First-principles data

Q: What does r2SCAN give for NbO2F (space group Pmma)?
A: The volumetric mass density is 3.99 g cm⁻³ and the cohesive energy per atom is 6.31 eV/atom.
In experiments on NbO2F (Pm-3m), the density is 4 g/cm³.

Task: estimate the PBEsol result for HfW<sub>2</sub>B<sub>4</sub> (space group Immm).
Answer: net spin moment 0.00 μ_B/atom

Task: estimate the r2SCAN, of the electrons alone, at long wavelengths result for BaAgCuS<sub>2</sub> (space group I-4m2).
Answer: index of refraction (n) 2.714 and birefringence Δn 0.069

Task: estimate the r2SCAN+rVV10 result for ZrSiO4 (space group I41/amd).
Answer: volumetric mass density 4.66 g cm⁻³, decomposition energy (negative if stable) -51 meV per atom and cohesive energy per atom 7.18 eV/atom
When it is measured, the density is 4.65 g/cm³ (zircon, specific gravity).

Q: What does HSE06 give for In<sub>2</sub>GaAsTe<sub>3</sub> (space group Pmm2)?
A: The net spin moment is 0.00 μ_B/atom.

Task: estimate the r2SCAN result for BaCeN2 (space group P63/mmc).
Answer: r2SCAN BTE coherent share of κ<sub>lat</sub> at 300 K 11 %, κ<sub>L</sub>,max/κ<sub>L</sub>,min (r2SCAN, 300 K) 1.1, κ<sub>lat</sub> along the lowest-conductivity axis (T = 300 K, r²SCAN) 2.90 W/m-K, mean relative phonon linewidth at 300 K (r2SCAN) 5.5 %, phonon thermal conductivity κ<sub>ph</sub> in the direction where it is highest, from the Boltzmann equation with r2SCAN at 300 K 3.12 W/m-K and cutoff MFP giving half of the total lattice thermal conductivity at 300 K by the BTE with the r2SCAN meta-GGA 7.0 nm

Task: estimate the r2SCAN result for WGe<sub>2</sub> (space group I4/mmm).
Answer: electrical resistivity due to phonon scattering at 300 K in the direction of highest conductivity, calculated with r²SCAN 20.68 micro-ohm cm

Q: What does r2SCAN+rVV10 give for Zr<sub>2</sub>RhIrBi<sub>2</sub> (space group P-4m2)?
A: The net spin moment is 0.00 μ_B/atom.